r²SCAN with the gap of HSE06, with independent particles run on LiZr3TaN6 (C2) finished: film's extinction coefficient k at 248 nm = 1.66, film's refractive index n at 248 nm = 2.78
r²SCAN, with independent particles run on Sc6HfTa2C6N3 (P-3m1) finished: film's extinction coefficient k at 248 nm = 1.55, film's refractive index n at 248 nm = 2.60
r²SCAN, with independent particles run on MgRu3B4 (P63/m) finished: film's extinction coefficient k at 248 nm = 2.50, film's refractive index n at 248 nm = 2.17
r²SCAN+rVV10, with independent particles run on Sb2Se (P-3m1) finished: film's extinction coefficient k at 248 nm = 2.54, film's refractive index n at 248 nm = 1.02